With DFT-PBEsol, we obtain for the point defect Hgᵢ⁰ in Zn₂Hg₃MgTe₆ in P3m1, No. 156 (36-atom supercell) a largest shift of a host atom of 0.650 Å.
Calculations on the point defect Hᵢ⁰ in Ag₂Au₉Mn in P4/mmm, No. 123 (24-atom supercell) with DFT-PBEsol (remark: not the ground state) yield a largest shift of a host atom of 0.068 Å.
With DFT-r2SCAN, we obtain for the point defect Nᵢ⁰ in GaZn₂ in I4/mmm, No. 139 (27-atom supercell) a largest shift of a host atom of 0.257 Å.
Calculations on a neutral As interstitial in Ti4As3 in I-43d (28-atom cell) with DFT-r2SCAN yield a largest shift of a host atom of 0.838 Å.
With DFT-r2SCAN, we obtain for the point defect Liᵢ⁰ in TlAgI₂ in I4/mcm, No. 140 (32-atom supercell) a largest shift of a host atom of 1.619 Å.
With DFT-HSE06, we obtain for the point defect Hᵢ⁰ in CsH₄AlO₂F₄ in C2/c, No. 15 (24-atom supercell) a largest shift of a host atom of 0.124 Å.
With r2SCAN+rVV10, we obtain for the point defect Liᵢ⁰ in MnAt₂ in C2/m, No. 12 (36-atom supercell) a largest shift of a host atom of 0.103 Å.
With DFT-r2SCAN, we obtain for the point defect Oᵢ⁰ in Au₃Pt₁₂V in P4/mmm, No. 123 (32-atom supercell) a largest shift of a host atom of 0.380 Å.
Calculations on the point defect Arᵢ⁰ in Al₂Ga₃InN₆ in P3m1, No. 156 (36-atom supercell) with DFT-r2SCAN yield a largest shift of a host atom of 1.255 Å.
Calculations on the point defect Cᵢ⁰ in InSrBa₂ in P4mm, No. 99 (32-atom supercell) with DFT-r2SCAN yield a largest shift of a host atom of 0.317 Å.
Calculations on the point defect Alᵢ⁰ in Al₄PdIr₃La₂ in P4̄m2, No. 115 (40-atom supercell) with DFT-r2SCAN yield a largest shift of a host atom of 0.533 Å.
With DFT-r2SCAN, we obtain for a neutral Au vacancy in LaAuN in P4/nmm (24-atom cell) a largest shift of a host atom of 0.241 Å.
With DFT-r2SCAN, we obtain for the point defect V_Cl⁰ (site 1 of 2) in potassium calcium chloride (KCaCl₃) in Cmcm, No. 63 (30-atom supercell) a largest shift of a host atom of 0.099 Å.
Calculations on a neutral F interstitial in Li3TaSSe3 in R3m (32-atom cell) with DFT-r2SCAN yield a largest shift of a host atom of 1.239 Å.
Calculations on the point defect Hᵢ⁰ in PbScIO₆ in P312, No. 149 (27-atom supercell) with DFT-r2SCAN yield a largest shift of a host atom of 0.618 Å.
With DFT-r2SCAN, we obtain for the point defect Hᵢ⁰ in rutile-type iridium oxide (24-atom supercell) a largest shift of a host atom of 0.290 Å.